First-principles data

hybrid DFT (HSE06) predicts that NbAg$_2$RbS$_4$ (I-42m) has a formation energy of -0.80 eV/atom.
DFT (r2SCAN) predicts that Pd$_8$IrCo (Cmmm) has a formation energy of 0.03 eV/atom.
DFT (r2SCAN) predicts that WTiB$_3$ (Cmcm) has a formation energy of -0.82 eV/atom.
r2SCANh predicts that AgBa$_{24}$N$_8$F$_{23}$ (Cm) has a formation energy of -2.77 eV/atom.
r2SCAN+rVV10 predicts that vanadium(IV) selenide (Pnnm) has a formation energy of -0.82 eV/atom.
DFT (r2SCAN) gives Al$_6$ZnOs$_4$Si (P2$_1$) a formation energy of -0.53 eV/atom.
DFT (r2SCAN) gives Au$_2$TbLa$_2$As$_4$ (P4/nmm) a formation energy of -1.13 eV/atom.
r2SCAN+rVV10 gives La$_3$AsTe$_3$ (Pnma) a formation energy of -1.78 eV/atom.
DFT (r2SCAN) gives TcGe (P213) a formation energy of -0.16 eV/atom.
DFT (r2SCAN) predicts that PdCd$_{15}$Te$_{15}$ (Pmn2$_1$) has a formation energy of -0.53 eV/atom.
DFT (r2SCAN) gives Hf$_6$ScMgLi$_7$N$_{12}$ (C2) a formation energy of -1.55 eV/atom.
As measured, ZrN (Fm-3m) has a formation enthalpy of -87 kcal/mol (298 K). DFT (r2SCAN) predicts that zirconium(III) nitride (R-3m) has a formation energy of -1.92 eV/atom.